With r2SCAN meta-GGA, we obtain for an O atom (bonded to 2 Ga and 1 Zn; 2.87 Å from the defect) at an O vacancy with one H 2.5 Å away (charge -1; as H on metal; the missing O was bonded to 2 Ga and 2 Zn; the metals nearest to the vacant site are Zn at 1.6 Å, Ga at 2.1 Å, Ga at 2.2 Å, Zn at 2.4 Å and Ga at 3.6 Å) in a-GaZnO (Ga:Zn = 2:1) (remark: not checked against measurements; a learned potential made the glass; metals trap two of the electrons; without the cell's charged background, about 0.2 eV higher per unit of positive charge; with the core hole its sign may differ) an initial-state O 1s binding-energy shift (relative to its element's mean in the defect-free film) of -0.44 eV and an initial-state O 1s binding-energy shift (relative to the same atom without the defect) of 0.60 eV. Calculations on the reaction TiCpCl3* → Ti(cyclo[CCHCHCHCH])Cl3* + H* on Si-terminated C54-TiSi2(111) precovered with 3.3 (Cp) per nm² (1.82 nm² cell) with optB88-vdW//rev-vdW-DF2 (remark: the same calculation in rev-vdW-DF2 missed its lab check on clean surfaces' barriers; a lower path may have been missed) yield an activation barrier from the adsorbed reactant of 1.80 eV and an energy of the transition state relative to the gas-phase reactant of 0.95 eV. With HSE06 hybrid DFT, we obtain for Cr in an interstitial position in ferroelectric Ta2Bi2SrO9 (remark: a lower state may be missing; a further charge may be stable; this method missed its lab check) a highest stable charge of 6 e and a lowest stable charge of 0.00 e. Calculations on gaseous Te(NH2)(OtBu) (name: amido(tert-butoxo)tellurium) with ωB97M-V//ωB97X-D3(BJ) yield a Te 5p share of the orbital emptied by vertical ionization of 88 %, a O 2p share of the orbital emptied by vertical ionization of 6 % and a root-mean-square radius of the orbital emptied by vertical ionization of 1.7 Å.